hexagonal vanadium aluminum carbide (0001) with a body-centered cubic sodium (111) overlayer by r2SCAN+rVV10 -> work of separation 1.38 J/m², shortest distance across 2.83 Å, contact potential -2.30 eV
Mg3Y4O9(0001) slab (R32) by r2SCAN -> surface energy 1.21 J/m2
trigonal tantalum hemicarbide (0001)/indium monoselenide (0001) (P-6m2) stack by r2SCAN+rVV10 with HSE06 band edges (remark: this method failed a lab check: a barrier's change between two metals on one substrate) -> electron barrier 0.540 eV, hole barrier 0.561 eV
Fm-3m LaN(100) on P-31m CaSb2O6(10-12) by r2SCAN+rVV10 with HSE06 band edges -> valence offset (film less substrate) 4.04 eV, conduction offset (film less substrate) -0.120 eV